First-principles data

| formula | case | method | remark | a_iso(¹¹B) [MHz] | dipolar hyperfine coupling T of ¹¹B (A∥ = a_iso + 2T) [MHz] | nuclear quadrupole coupling constant of ¹¹B [MHz] | net unpaired spin inside the atomic Voronoi polyhedron [electrons] |
|---|---|---|---|---|---|---|---|
| c-BN | sulfur substituting for nitrogen adjacent to a nitrogen vacancy, charge +1, spin 1/2, about Cs symmetry, nucleus: B with 3 N at 1.50 to 1.55 Å, with the most spin, mean of 2 alike | DD-PBE0 on HSE06 geometries | a lower, rearranged state exists | 97.9 | 16.9 | 1.76 | 0.248 |